When ordered InP₀.₅Sb₀.₅ (Ima2) is calculated with DFT (PBEsol), the volume is 29.8 Å³/atom.

We ran DFT (PBEsol) on a (101̄0)-oriented surface of Sc₃ZnAl₃Si₂ (P6̄2m) (17.4 Å thick film) and found that its N(E) within ~0.2 eV of E_F is 0.486 states/eV per atom.

When the point defect Bi_Hf (site 2 of 4) in Hf₄Ti₃C₂N₅ (R3m) (doped with 8.33% bismuth) is calculated with DFT (PBEsol), the length of lattice vector a is 3.149 Å, the unit-cell parameter c is 53.68 Å, the doped-site bond distance d_avg, averaged over the 6 nearest neighbours is 2.407 Å and the volume change per atom is 2.024 %.

When a (100)-oriented surface of SrAu₂SnS₄ (I222) (12.9 Å thick film) is calculated with HSE06 hybrid DFT, the calculated E_gap is 2.42 eV.